Simulation summary

MS-PBEl gives ZrNb3Se8 (zirconium niobium selenide) (space group R-3m, rhombohedral) (+2.4% biaxial strain in the (0001) plane) an average DOS within approximately ±0.4 eV of the Fermi level of 0.559 states/eV per atom.
GGA-PBEsol predicts that MgPb2 (space group Pnma) has an average DOS within approximately ±0.4 eV of the Fermi level of 0.465 states/eV per atom.
HSE predicts that Mn7Ga2O6 (manganese gallium oxide) (space group C2/m, monoclinic) has an average DOS within approximately ±0.4 eV of the Fermi level of 0.134 states/eV per atom, a spin polarization around the Fermi energy of 55.18 % and a maximum local spin moment of 4.280 μ_B.
BEEF-vdW predicts that copper germanate (CuGeO3) (space group P2_1/c, monoclinic) (-1.5% biaxial strain in the (001) plane) has an average DOS within approximately ±0.4 eV of the Fermi level of 0.446 states/eV per atom.
GGA-PBEsol predicts that HfZr2Pt2NiAl3 (space group Imm2, orthorhombic) has an average DOS within approximately ±0.4 eV of the Fermi level of 0.468 states/eV per atom.
r²SCAN predicts that the Mg-Fe-Pd compound MgFe2Pd9 (space group I4/mmm, tetragonal) (I4/mmm order with 67% unlike pairs) has an average DOS within approximately ±0.4 eV of the Fermi level of 0.701 states/eV per atom, a spin polarization around the Fermi energy of -29.17 %, a maximum local spin moment of 3.587 μ_B and a relative energy E_rel (reference: P4/mmm ordering) of 2.154 meV per atom.
LAK gives Al8SiCN4S2 (space group Amm2, orthorhombic) an average DOS within approximately ±0.4 eV of the Fermi level of 0.084 states/eV per atom.
r²SCAN-L predicts that Rb2LiNiF6 (rubidium lithium nickel fluoride) (space group Fm-3m, cubic) (no spin) has an average DOS within approximately ±0.4 eV of the Fermi level of 0.521 states/eV per atom.
LDA gives Ti4S5Se2Te (space group P3m1, trigonal) an average DOS within approximately ±0.4 eV of the Fermi level of 0.639 states/eV per atom.
HSE gives MnCo4Te6 (space group R-3) (-3% biaxial strain in the (0001) plane, other dimensions held) (remark: not the ground state) an average DOS within approximately ±0.4 eV of the Fermi level of 0.291 states/eV per atom, a spin polarization around the Fermi energy of 54.73 % and a maximum local spin moment of 4.176 μ_B.
GGA-PBEsol predicts that La8Bi2Te4SeS (space group C2/m, monoclinic) has an average DOS within approximately ±0.4 eV of the Fermi level of 0.547 states/eV per atom, a G_Hill of 30.56 GPa, a Hill-averaged Young's modulus of 78.89 GPa, a VRH Poisson's ratio of 0.291, a polycrystalline longitudinal sound velocity of 3.831 km/s and a transverse acoustic velocity v_T in polycrystalline form of 2.081 km/s.
r²SCAN gives SnSiNi6Ge4 (space group P6/mmm) (remark: doubtful) an average DOS within approximately ±0.4 eV of the Fermi level of 0.538 states/eV per atom.
GGA-PBEsol gives the Mn-Pt-Au compound MnPt9Au2 (space group P4/mmm, tetragonal) an average DOS within approximately ±0.4 eV of the Fermi level of 0.979 states/eV per atom, a spin polarization around the Fermi energy of 8.23 % and a maximum local spin moment of 3.662 μ_B.
SOGGA predicts that Mn3NbHg8 (space group P3m1) (at 10 GPa) has an average DOS within approximately ±0.4 eV of the Fermi level of 0.546 states/eV per atom, a spin polarization around the Fermi energy of -22.93 % and a maximum local spin moment of 4.007 μ_B.
r²SCAN+SOC gives RuAuCd2In2 (space group P4/mmm) (remark: doubtful) an average DOS within approximately ±0.4 eV of the Fermi level of 0.503 states/eV per atom.
GGA-PBEsol predicts that the Mn-Ni-Al compound MnNi5Al (space group P4/mmm, tetragonal) (remark: not the ground state) has an average DOS within approximately ±0.4 eV of the Fermi level of 1.037 states/eV per atom, a G_Hill of 65.46 GPa, a Hill-averaged Young's modulus of 173.8 GPa, a maximum zone-centre vibrational frequency of the computational cell of 408.8 cm⁻¹, a maximum local spin moment of 2.661 μ_B and a VRH Poisson's ratio of 0.328.
GGA-PBEsol predicts that Ni9BiSb2O3 (space group P-3m1, trigonal) (+2.4% shear strain between [0001] and [1-100]) has an average DOS within approximately ±0.4 eV of the Fermi level of 0.789 states/eV per atom, an energy relative to the unstrained structure of 0.034 meV per atom and a shear component of the stress tensor of 0.012 GPa.
GGA-PBEsol predicts that HfV2C2 (hafnium vanadium carbide) (space group C2, monoclinic) has an average DOS within approximately ±0.4 eV of the Fermi level of 0.551 states/eV per atom and a relative energy E_rel (reference: Immm ordering) of 147.4 meV per atom.
SCAN+rVV10 gives Ba2Cr4As4N (space group Pmmm, orthorhombic) (spins alternating (100) planes) an average DOS within approximately ±0.4 eV of the Fermi level of 0.280 states/eV per atom, a spin polarization around the Fermi energy of -42.33 % and a maximum local spin moment of 3.474 μ_B.
GGA-PBEsol gives MgZn2Se3 (space group P-3m1) an average DOS within approximately ±0.4 eV of the Fermi level of 0.272 states/eV per atom.
BEEF-vdW predicts that the Cr-Co-Pt compound CrCoPt6 (space group P4mm, tetragonal) has an average DOS within approximately ±0.4 eV of the Fermi level of 1.308 states/eV per atom and a maximum local spin moment of 2.849 μ_B.
r²SCAN gives RuZr5N5 (ruthenium zirconium nitride) (space group C2/m, monoclinic) (+1.5% uniaxial strain along [100]) an average DOS within approximately ±0.4 eV of the Fermi level of 0.521 states/eV per atom and a uniaxial stress (+ tensile, − compressive) of 2.662 GPa.
rVV10 predicts that cobalt(II) oxide (CoO) (space group F-43m, cubic) (spins up-up-down-down) has an average DOS within approximately ±0.4 eV of the Fermi level of 0.552 states/eV per atom and a maximum local spin moment of 2.036 μ_B. Experimentally, CoO (Fm-3m) has an ordered moment of 3.8 μB (for Co, bulk).
rSCAN gives ZrVN2 (zirconium vanadium nitride) (space group P3m1, trigonal) an average DOS within approximately ±0.4 eV of the Fermi level of 0.583 states/eV per atom.
MS0 gives Co5NiS8 (cobalt nickel sulfide) (space group F-43m, cubic) an average DOS within approximately ±0.4 eV of the Fermi level of 0.579 states/eV per atom.
r²SCAN+rVV10 predicts that ZrTaSn2Se8 (zirconium tantalum tin selenide) (space group P2/m, monoclinic) has an average DOS within approximately ±0.4 eV of the Fermi level of 0.229 states/eV per atom.
GGA-PBEsol predicts that BaCu4Se3 (barium copper selenide) (space group Cmcm, orthorhombic) (-1.5% biaxial strain in the (100) plane) has an average DOS within approximately ±0.4 eV of the Fermi level of 0.083 states/eV per atom, an energy relative to the unstrained structure of 2.953 meV per atom and a direction-averaged in-plane stress σ_ip (positive for tension) of -1.616 GPa.
BEEF-vdW gives MgNiGaO4 (magnesium nickel gallium oxide) (space group Imma, orthorhombic) (+1% biaxial strain in the (100) plane, other dimensions held) an average DOS within approximately ±0.4 eV of the Fermi level of 0.196 states/eV per atom, a spin polarization around the Fermi energy of 80.83 % and a maximum local spin moment of 0.773 μ_B.
MVS predicts that the W-Ag-Rh-Al compound W4AgRhAl6 (space group P-3m1, trigonal) has an average DOS within approximately ±0.4 eV of the Fermi level of 0.315 states/eV per atom.
r²SCAN gives HfZr2NbS8 (hafnium zirconium niobium sulfide) (space group I4/mmm, tetragonal) an average DOS within approximately ±0.4 eV of the Fermi level of 0.482 states/eV per atom.
r²SCAN gives the Nb-Cu-Ni-Al compound Nb8CuNi3Al12 (space group R-3m, rhombohedral) an average DOS within approximately ±0.4 eV of the Fermi level of 0.514 states/eV per atom.
r²SCAN+D3(BJ) gives BiSb3S3 (space group R-3m) (+2% biaxial strain in the (0001) plane, other dimensions held) an average DOS within approximately ±0.4 eV of the Fermi level of 0.087 states/eV per atom, an energy relative to the unstrained structure of 8.269 meV per atom and a direction-averaged in-plane stress σ_ip (positive for tension) of 2.329 GPa.